First-principles data

formula & space group & system & theory & remark & enthalpy of formation [eV/atom] & measured \\
\hline
monoclinic strontium dioxide & C2/c, #15 & - & LDA & doubtful: it includes the strain energy of another functional's geometry & -2.2 & SrO2 (I4/mmm): formation enthalpy = -640 kJ/mol, or -2.21 eV/atom (298 K) \\
NbMoAs2 & Imm2 & 1 + 1 superlattice & LAK & - & -0.4 & - \\
tetragonal CaYSeS & P4mm, #99 & 4:4 superlattice & r2SCAN & - & -2.3 & - \\
hexagonal ordered Zr$_{1.5}$Ti$_{1.5}$Sn & P$\bar{6}$m2, #187 & 1:1 superlattice & HSE06 & doubtful: it includes the strain energy of another functional's geometry & -0.3 & - \\